Calculated properties

At the PBEsol level, L12-ordered Pt$_{3}$Co (+1% biaxial strain in the (110) plane) shows a N(E) within ~0.2 eV of E$_{F}$ of 1.379 states/eV per atom, a mean carrier speed at the Fermi energy of 3.267 10⁵ m/s, a spin polarization near E$_{F}$ of -42.40 %, a maximum spin magnetic moment on a single atom of 2.045 μB, a strain energy of 3.393 meV/atom and an average in-plane normal stress (+ tensile, − compressive) of 4.537 GPa. Measurements on unstrained Pt3Co (Cu3Au type, Pm-3m) find an ordered moment of 1.64 μB (for Co, atomically ordered).